amorphous InGaZnO4 of low density (5.24 g/cm³), O vacancy (charge +1; the missing O was bonded to 1 In, 1 Ga and 1 Zn; nearest metals In at 1.8 Å, Zn at 2.1 Å, Ga at 2.8 Å, In at 3.0 Å and Ga at 3.3 Å); HSE06 on r2SCAN geometries (remark: not checked against measurements; a learned potential made the glass; this form is never the stable one in HSE06); rms EPR linewidth ΔB_rms (whole pattern, In, Ga and H hyperfine structure): 539.4 mT; standard deviation of the full EPR spectrum due to In, Ga and H hyperfine splittings excluding the largest-contributing nucleus: 9.3 mT; spin delocalization (participation ratio, fraction of the ~170-atom cell): 0.024